DFT results

Q: What does PET-OMAD-S (machine-learned potential) give for AlIn₂N₅Sc₂ in R3m, no. 160 (ε_[0001] = -2.25%, uniaxial)?
A: The energy relative to the unstrained cell is 6.559 meV/atom and the uniaxial stress, positive in tension is -8.290 GPa.

Q: What does EAM (force field) give for CoCuNi₂ in P2/m, no. 10 (ε_[010] = -0.8%, uniaxial)?
A: The energy relative to the unstrained cell is 0.488 meV/atom and the uniaxial stress, positive in tension is -1.771 GPa.

Q: What does DFT-PBEsol give for LaNaO₆Zr₂ in Imm2, no. 44 (uniaxially strained by +2% along [010], zero transverse strain)?
A: The energy relative to the unstrained cell is 4.058 meV/atom and the uniaxial stress, positive in tension is 5.147 GPa.

Q: What does revPBE+D3(BJ) give for As₂Ga₂In₂PSb in Pmm2, no. 25 (uniaxially strained by +1.6% along [001], zero transverse strain)?
A: The energy relative to the unstrained cell is 1.828 meV/atom and the uniaxial stress, positive in tension is 1.394 GPa.

Q: What does DFT-PBEsol give for α-KHF2 in I4/mcm (-1.5% uniaxial strain along [110])?
A: The energy relative to the unstrained cell is 0.749 meV/atom and the uniaxial stress, positive in tension is -0.848 GPa.

Task: estimate the PET-MAD-S 1.6 (machine-learned potential) result for GaInN₂ in Pmc2₁, no. 26 (ε_[010] = -1.5%, uniaxial).
Answer: energy relative to the unstrained cell 2.057 meV/atom and uniaxial stress, positive in tension -3.265 GPa

Task: estimate the MACE-MPA-0 (machine-learned potential) result for Al₄AsP₃ in R3m, no. 160 ([11̄00], [0001] shear strain component = +2.25%).
Answer: energy relative to the unstrained cell 1.262 meV/atom and shear stress 0.847 GPa

Task: estimate the DFT-PBE result for ScBi2GaO6 in R3 (-1.5% uniaxial strain along [0001], other dimensions held).
Answer: energy relative to the unstrained cell 1.438 meV/atom and uniaxial stress, positive in tension -2.299 GPa

Q: What does DFT (LDA) give for MgCd3Te4 in Cm (+2.4% biaxial strain in the (010) plane, other dimensions held)?
A: The energy relative to the unstrained cell is 10.99 meV/atom and the mean in-plane stress, positive in tension is 2.085 GPa.

Q: What does MACE-MPA-0 (machine-learned potential) give for Co₃Ni₂Si₁₀ in C2/m, no. 12 ((001) biaxial strain, ε = +1.2%)?
A: The energy relative to the unstrained cell is 2.716 meV/atom and the mean in-plane stress, positive in tension is 2.732 GPa.

Q: What does DFT-PBE give for 4H-SiC in P63mc (-0.8% uniaxial strain along [0001])?
A: The energy relative to the unstrained cell is 1.279 meV/atom and the uniaxial stress, positive in tension is -4.228 GPa.

Task: estimate the DFT-PBEsol result for Al₂Ga₂PSb₃ in P3m1, no. 156 ((0001) biaxial strain, ε = +1.5%).
Answer: energy relative to the unstrained cell 4.429 meV/atom and mean in-plane stress, positive in tension 1.827 GPa

Task: estimate the DFT-PBEsol result for MAX-phase CGeTi₂ (ε_[0001] = +2%, uniaxial).
Answer: energy relative to the unstrained cell 3.443 meV/atom and uniaxial stress, positive in tension 4.894 GPa

Q: What does MACE-MPA-0 (machine-learned potential) give for Pt6AgIn in P4/mmm (-2% biaxial strain in the (110) plane)?
A: The energy relative to the unstrained cell is 9.852 meV/atom and the mean in-plane stress, positive in tension is -4.762 GPa.

Task: estimate the PET-OMAD-S (machine-learned potential) result for In6P5As in Pm (+1% biaxial strain in the (001) plane).
Answer: energy relative to the unstrained cell 2.170 meV/atom and mean in-plane stress, positive in tension 1.312 GPa

Q: What does DFT-PBE give for a sheet of GaSe (-0.5% uniaxial strain along a shortest lattice vector)?
A: The energy relative to the unstrained cell is 0.210 meV/atom and the uniaxial stress, positive in tension is -0.339 N/m.

Q: What does EAM (force field) give for Co₅Fe₃ in Pmm2, no. 25 (ε_[001] = +0.75%, uniaxial)?
A: The energy relative to the unstrained cell is 0.269 meV/atom and the uniaxial stress, positive in tension is 1.170 GPa.

Q: What does SevenNet-0 (machine-learned potential) give for an atomically thin sheet of Se₄SnZr (-1.2% in-plane uniaxial strain perpendicular to the shortest lattice vector)?
A: The energy relative to the unstrained cell is 0.553 meV/atom and the uniaxial stress, positive in tension is -0.348 N/m.

Task: estimate the PW91 result for lanthanum silver oxysulfide in P3m1, no. 156 ([11̄00], [0001] shear strain component = +4.5%).
Answer: energy relative to the unstrained cell 1.303 meV/atom and shear stress 0.414 GPa

Task: estimate the MACE-MPA-0 (machine-learned potential) result for an atomically thin sheet of CdCl₄Mn (under an in-plane biaxial strain of +3.6%).
Answer: energy relative to the unstrained cell 13.86 meV/atom and mean in-plane stress, positive in tension 1.333 N/m

Task: estimate the PET-OMAD-S (machine-learned potential) result for SeSn₃Te₂ in P3̄m1, no. 164 (+2.4% equibiaxial strain in (0001), other strain components zero).
Answer: energy relative to the unstrained cell 9.976 meV/atom and mean in-plane stress, positive in tension 2.182 GPa

Task: estimate the PET-MAD-S 1.6 (machine-learned potential) result for TiW₃ in P2/m, no. 10 (ε_[001] = -1.5%, uniaxial).
Answer: energy relative to the unstrained cell 2.824 meV/atom and uniaxial stress, positive in tension -3.760 GPa

Q: What does PET-OMat-S (machine-learned potential) give for Pt5Al3 in Pbam (+2.4% biaxial strain in the (001) plane, other dimensions held)?
A: The energy relative to the unstrained cell is 20.01 meV/atom and the mean in-plane stress, positive in tension is 8.459 GPa.

Task: estimate the rev-vdW-DF2 result for SnGe3Te4 in Pm (+3% biaxial strain in the (001) plane, other dimensions held).
Answer: energy relative to the unstrained cell 11.68 meV/atom and mean in-plane stress, positive in tension 2.072 GPa